{"compound": "Sr(NH2OH)(OH)(H2O)6⁺ (aq)", "system": "dodecahedral, singlet, ligand bound by 1 amine N, protonated at O on N; ligand, in any protonation state: hydroxylamine", "method": "B3LYP-D4/C-PCM with no outer waters", "bond length from Sr to the ligand's amine N [Å]": 2.787, "bond length from Sr to hydroxide [Å]": 2.469, "shortest bond length from Sr to water [Å]": 2.624, "longest bond length from Sr to water [Å]": 2.686}